unsupported 3-cation-layer Hf$_{0.5}$Zr$_{0.5}$O$_2$ (100) slab cleaved from the tetragonal P42/nmc phase, indices in the a, b, c = 3.6, 3.6, 5.2 Å setting, Hf/Zr alternating plane by plane, adsorbate-free by r²SCAN+rVV10 (remark: not checked against measurements; the film left that phase as it relaxed, and what it became depends on the search) -> excess normal force per unit width per face along the 5.18 Å cell edge (positive in tension) 0.24 N/m, half the slab's total excess 2D stress perpendicular to the 5.18 Å lattice vector (tensile positive) 3.36 N/m, unsigned excess shear stress τ per film face along the cell's 5.18 Å side 0.50 N/m